Simulation summary

Co2PtCu8 [C2/m, No. 12]
functional: TM
density of states within about 0.4 eV of the Fermi level: 0.606 states/eV per atom
spin polarisation near the Fermi level: -45.52 %
largest spin moment on one atom: 1.739 μB

Ba3HfZr2P6 [C2/m, No. 12]
functional: HISS
density of states within about 0.4 eV of the Fermi level: 0.073 states/eV per atom